{"compound": "TbTlSe2", "space_group": "No. 166", "system": "hole carriers", "method": "r²SCAN + SOC", "Seebeck coefficient at 600 K (doping 1e+18 per cm³) [μV/K]": 428, "Seebeck coefficient at 600 K (doping 1e+19 per cm³) [μV/K]": 237, "Seebeck coefficient at 600 K (doping 1e+20 per cm³) [μV/K]": 88}